DFT results

GGA-PBEsol gives the (100) orthorhombic In2TiO3 surface (Pnma) (12.0 Å thick layer) an ionization potential of 4.71 eV.

rMS-RPBEl predicts that the (110) tetragonal Al2CS surface (I-42d) (7.1 Å thick layer) has an ionization potential of 5.05 eV.